Simulation summary

r2SCAN meta-GGA gives cobalt sulfoantimonide (CoSbS) in P213 a net magnetic moment μ of 0.00 Bohr magnetons per atom.
r2SCAN meta-GGA gives Sn4Sr in Cmcm a net magnetic moment μ of 0.00 Bohr magnetons per atom.
r²SCAN+rVV10 predicts that SO2F2 in P41212 has a net magnetic moment μ of 0.00 Bohr magnetons per atom.
r2SCAN meta-GGA gives Zr3Os in I-42m a net magnetic moment μ of 0.00 Bohr magnetons per atom.
r2SCAN meta-GGA gives In5Ni2Sc4 in P2/m a net magnetic moment μ of 0.00 Bohr magnetons per atom.
r²SCANh predicts that InLuO3 in Ibca has a net magnetic moment μ of 0.00 Bohr magnetons per atom.
r2SCAN meta-GGA predicts that PtSSn in P213 has a net magnetic moment μ of 0.00 Bohr magnetons per atom.
r²SCAN+U predicts that B4NbNi11O20 in Pm (remark: the magnetic order is undecided) has a net magnetic moment μ of 0.26 Bohr magnetons per atom.
r2SCAN meta-GGA predicts that As2Ge3P in C2/m has a net magnetic moment μ of 0.00 Bohr magnetons per atom.
r²SCAN+rVV10 gives La2OSn in P4/nmm a net magnetic moment μ of 0.00 Bohr magnetons per atom.
r2SCAN meta-GGA predicts that Mg3MnRh4 in Pmmm has a net magnetic moment μ of 0.00 Bohr magnetons per atom.
r²SCAN+U gives Co2Mn3O8 in Pmn21 a net magnetic moment μ of 0.23 Bohr magnetons per atom.
r2SCAN meta-GGA gives Ca2Pd3Sb4 in I4/mmm a net magnetic moment μ of 0.00 Bohr magnetons per atom.
r²SCAN+U predicts that Ba3FeNb2O9 in C2/m has a net magnetic moment μ of 0.00 Bohr magnetons per atom.
r²SCAN+rVV10 predicts that Cs2Sb3Te6 in C2/m has a net magnetic moment μ of 0.00 Bohr magnetons per atom.
HSE06 hybrid DFT predicts that La3O12Sc5 in Ia-3d has a net magnetic moment μ of 0.00 Bohr magnetons per atom.